Simulation summary

crystal  symmetry  theory  calculated excess of the least direct gap over the band gap, by the optimally tuned hybrid [eV]
AgAl2CuS4  I-42m  an optimally tuned hybrid (PBE-based, with a spin-orbit correction)  0.00
InMgScSe4  Imma  an optimally tuned hybrid (PBE-based, with a spin-orbit correction)  0.00
AlAsBeTe  Pca21  an optimally tuned hybrid (PBE-based, with a spin-orbit correction)  0.03
Ir8Li3Si8Ta5Ti3  R3m  an optimally tuned hybrid (PBE-based, with a spin-orbit correction)  0.00